Simulation summary

1. PtAg3 (space group P4/mmm): HISS mean density of states in a window of roughly ±0.2 eV centred on E_F 0.270 states/eV per atom, ⟨v_F⟩ 11.57 10⁵ m/s
2. InAl4BSb6 (space group P3m1): SevenNet-0 (machine-learned potential) ΔE_f 0.02 eV/atom